Within r2SCAN+rVV10, from the optical spectrum, WOBrCl in C2/m is found to have an intraband plasma frequency of 3.51 eV. SrNiSb in P63/mmc was studied in r²SCAN, where its ΔE_f equals -0.72 eV/atom. CuGe2O3(PO4) in R3 was studied in the Wannier-Mott model (on r2SCAN's masses and permittivity), where its Wannier–Mott exciton Rydberg energy Ry* equals 0.425 eV and its Wannier-Mott exciton radius equals 5.2 Å. Within r²SCAN, TlBi2 in P6/mmm is found to have a mass density of 10.77 g cm⁻³, an atomization energy per atom of 2.20 eV/atom and a total DOS at the Fermi energy of 0.473 per eV per atom. Within r2SCAN+D4, 2H-MoS2 in P63/mmc is found to have a magnetic moment of 0.00 Bohr magnetons per atom. Within r2SCAN, of the electrons alone, at long wavelengths, RbSn2Br5 in I4/mcm is found to have a birefringence Δn of 0.294 and a refr. index of 2.156. Within r²SCAN, Cs12Zr6AsF33 in P1 is found to have a high-frequency dielectric constant of 2.57, a frequency of the lowest-lying optical mode of 18 cm⁻¹, a highest optical phonon frequency for q → 0 including the nonanalytic term of 579 cm⁻¹, a maximum principal value of the zirconium Born effective charge tensor of 6.91 e and a largest principal refractive index of 1.71. LuPdZn in Pnma was studied in r2SCAN+rVV10, for the best-conducting or the mean polarisation (remark: above a zero of ε1 at 8.88 eV that is too damped to count), where its lowest plasmon energy for the most conductive or the average polarisation equals 13.57 eV. Within r2SCAN+rVV10, RaThTe4 in P21 is found to have a ΔE_f of -1.44 eV/atom. Within PBEsol, Zr6MoTe2 in P-62m (wavelength: 633, thickness: 10) is found to have a yellowness (b*) of 2, a metric chroma (C*) of 2, a solar absorption efficiency of a flat surface of 40 %, a visible light transmittance of a film 10 nm thick of 20 %, a width of the hyperbolic energy window of 0.00 eV and a reflectance difference between polarizations at 633 nm of 1 points. Within a learned potential, on a structure that the potential relaxed and DFT didn't, Ca2MgMoN4 in P3121 is found to have an equilibrium volume V_0 from ML force field relaxation only (no DFT relaxation) of 15.05 Å3/atom, a MLIP formation energy (MLIP-relaxed structure, no DFT relaxation) of -0.936 eV/atom and a MLIP energy above competing phases (MLIP-relaxed structure, no DFT relaxation) of 26 meV/atom. Within r2SCAN+rVV10, RbAuP in Cmce (remark: without LO-TO splitting) is found to have a highest optical phonon frequency at Γ of 421 cm⁻¹. BePtSe2 in P42/mmc was studied in HSE06, where its theoretical band gap equals 1.68 eV. Ba2TcO4(CN) in Cm was studied in r2SCAN+rVV10, where its theoretical band gap equals 0.89 eV. K5AuP2 in P63/mmc was studied in r2SCAN+rVV10, where its static relative permittivity equals 11.4. Within HSE06, Pb3Se2Br2 in R-3m is found to have a theoretical band gap of 1.54 eV. Experimentally, Pb3Se2Br2 (cubic) has a band gap of 1.48 eV.